Calculated properties

Task: estimate the PBE result for cubic cesium tin bromide in Pm$\bar{3}$m, No. 221 ([110] axis strained uniaxially by +2%).
Answer: computed minimum direct band gap 0.656 eV